Simulation summary

r2SCAN+rVV10 run on Ir4Ni5 (space group I4/mmm, no. 139) finished: density of states within about 0.2 eV of the Fermi level = 1.433 states/eV per atom
HSE06 run on Mo2CoB2, (100)-oriented film, thickness ~11 Å, Ni replacing the outermost Co atoms finished: density of states within about 0.2 eV of the Fermi level = 0.417 states/eV per atom
vdW-DF2 run on Zr5MoRh4 (space group P4/mmm), (110) surface, 7.0 Å film finished: density of states within about 0.2 eV of the Fermi level = 0.910 states/eV per atom
r2SCAN run on LuCuCoP2 (space group I-4m2, no. 119), (100) face, 3.8 Å thick film finished: density of states within about 0.2 eV of the Fermi level = 0.292 states/eV per atom
LDA run on CuSn2, (001) film, about 12 Å thick finished: density of states within about 0.2 eV of the Fermi level = 0.470 states/eV per atom
PBEsol run on PtCu3 (space group I4/mmm), (100) surface, 5.6 Å film finished: density of states within about 0.2 eV of the Fermi level = 0.392 states/eV per atom
r2SCAN-L run on BaMn2C2 (space group I4/mmm, no. 139) finished: density of states within about 0.2 eV of the Fermi level = 0.547 states/eV per atom, spin polarisation near the Fermi level = -27.84 %, largest spin moment on one atom = 1.279 μB
PBEsol run on NbFeNiGa (space group I-4m2) finished: density of states within about 0.2 eV of the Fermi level = 0.535 states/eV per atom, mean Fermi velocity = 1.868 10⁵ m/s, shear modulus (Hill average) = 74.35 GPa, Young's modulus (Hill average) = 200.1 GPa, elastic constant C11 = 265.0 GPa, elastic constant C12 = 203.5 GPa
HSE06 run on Cu2Al, (10-10)-oriented film, t_film ≈ 11 Å, surface ∥ parent {211}_cubic, outermost Al → Ag finished: density of states within about 0.2 eV of the Fermi level = 0.225 states/eV per atom
r2SCAN run on PtAgCu5Al (space group R3m, no. 160) finished: density of states within about 0.2 eV of the Fermi level = 0.334 states/eV per atom
vdW-DF2 run on NdRu2Ge2 (space group I4/mmm, no. 139) finished: density of states within about 0.2 eV of the Fermi level = 0.465 states/eV per atom
PBEsol run on Rh2Co5 (space group R-3m, no. 166), (11-20) face, 3.8 Å thick film finished: density of states within about 0.2 eV of the Fermi level = 1.584 states/eV per atom, spin polarisation near the Fermi level = -48.30 %, largest spin moment on one atom = 1.979 μB
PBEsol+SOC run on NdScGe (space group I4/mmm, no. 139) finished: density of states within about 0.2 eV of the Fermi level = 2.412 states/eV per atom, largest spin moment on one atom = 3.178 μB, largest orbital moment on one atom, in size = 2.205 μB
HSE06 run on BaRhCu2 (space group R-3m, no. 166), (11-20) face, 8.5 Å thick film finished: density of states within about 0.2 eV of the Fermi level = 0.385 states/eV per atom
r2SCAN run on CaCo2P2 (space group P4/nmm, no. 129), (100) face, 11.5 Å thick film finished: density of states within about 0.2 eV of the Fermi level = 0.585 states/eV per atom
vdW-DF-C09 run on MgPd5Zn2 (space group I4/mmm, no. 139), (100) face, 8.2 Å thick film finished: density of states within about 0.2 eV of the Fermi level = 0.258 states/eV per atom
r2SCAN run on NbV2Ga2 (space group C2/m), (001) surface, 4.8 Å film finished: density of states within about 0.2 eV of the Fermi level = 0.574 states/eV per atom, spin polarisation near the Fermi level = 9.84 %, largest spin moment on one atom = 2.287 μB
LDA run on Sc6S5 (space group C2/m, no. 12), (110) face, 5.2 Å thick film finished: density of states within about 0.2 eV of the Fermi level = 0.928 states/eV per atom
LDA run on Cu2Si (space group P-62m), (10-10) surface, 9.9 Å film finished: density of states within about 0.2 eV of the Fermi level = 0.297 states/eV per atom
r2SCAN+SOC run on MoIr5 (space group C2/m), (100) surface, 12.2 Å film finished: density of states within about 0.2 eV of the Fermi level = 0.960 states/eV per atom
r2SCAN run on CaCuP2, (100)-oriented film, thickness ≈ 10 Å, indices referred to the ordered cell, La substituted for the outermost Ca finished: density of states within about 0.2 eV of the Fermi level = 0.363 states/eV per atom, spin polarisation near the Fermi level = 14.98 %, largest spin moment on one atom = 0.065 μB
r2SCAN run on Au4Cu4Sn (space group I4/m, no. 87), (001) face, 4.3 Å thick film (remark: doubtful) finished: density of states within about 0.2 eV of the Fermi level = 0.341 states/eV per atom
vdW-DF-C09 run on Mg3Ir2PtIn3 (space group P-62m, no. 189) finished: density of states within about 0.2 eV of the Fermi level = 0.438 states/eV per atom
r2SCAN+rVV10 run on Cr2RhN (space group R3m, no. 160), (11-20) face, 5.4 Å thick film (remark: doubtful) finished: density of states within about 0.2 eV of the Fermi level = 0.821 states/eV per atom
HSE12 run on RhPt2Ga2 (space group P-3m1, no. 164), (11-20) face, 8.2 Å thick film finished: density of states within about 0.2 eV of the Fermi level = 0.227 states/eV per atom
HSE06 run on LaFeAl4 (space group Pmma, no. 51), (001) face, 6.9 Å thick film finished: density of states within about 0.2 eV of the Fermi level = 0.409 states/eV per atom, spin polarisation near the Fermi level = -41.03 %, largest spin moment on one atom = 2.430 μB
HSE03+SOC run on Au3Cu2 (space group C2/m, no. 12), (001) face, 13.4 Å thick film finished: density of states within about 0.2 eV of the Fermi level = 0.265 states/eV per atom
BEEF-vdW run on Ti5WZn2 (space group I4/mmm, no. 139) finished: density of states within about 0.2 eV of the Fermi level = 1.393 states/eV per atom
HSE06 run on BaLaTe2 (space group R-3m), (10-10) surface, 5.4 Å film finished: density of states within about 0.2 eV of the Fermi level = 0.578 states/eV per atom
LDA run on CaSn2Bi2 (space group R-3m, no. 166), (10-11) face, 11.6 Å thick film finished: density of states within about 0.2 eV of the Fermi level = 0.469 states/eV per atom
PBEsol run on Pt2Ni (space group I41/amd, no. 141), (001) face, 11.4 Å thick film finished: density of states within about 0.2 eV of the Fermi level = 1.579 states/eV per atom, spin polarisation near the Fermi level = -46.23 %, largest spin moment on one atom = 0.828 μB
r2SCAN run on Ti3MoIr2 (space group Cmmm) finished: density of states within about 0.2 eV of the Fermi level = 0.376 states/eV per atom